Calculated properties

Crystal  Symmetry  Case  Functional  Remark  Result
MoWGe₂Si₂  Amm2  -  hybrid DFT (HSE06)  -  density of states within about 0.4 eV of the Fermi level 0.083 states/eV per atom
Zn₂Rh₄HfSi  P4/mmm  point defect Sb_Si, site fraction 1/4  r²SCAN+SOC  -  density of states within about 0.4 eV of the Fermi level 0.267 states/eV per atom
WMoSeTe3  Pmm2  neutral W vacancy (next to 2 Se and 4 Te), 24-atom cell, from the pure elements  rev-vdW-DF2  doubtful: it includes the strain energy of another functional's geometry  formation energy 2.72 eV
Y₄Ge₂N  I4/mmm  -  DFT (PBEsol)  without LO-TO splitting  highest zone-center phonon 500 cm⁻¹
TaSn2S4Se2  C2/m  sheet, 1 layer  mBEEF  -  work function 5.65 eV
Cu₂Co₅  P3m1  -  DFT (PBEsol)  -  lattice constant a 2.464 Å; lattice constant c 28.37 Å
PbCa₂Br₆  -  point defect S_Br (next to 1 Ca and 2 Pb) in a sheet, site fraction 1/18  r²SCAN+rVV10  -  electron affinity 6.60 eV
RhNbCa  P4/nmm  point defect Zr_Ca, site fraction 1/8  SOGGA  -  substitution energy 0.55 eV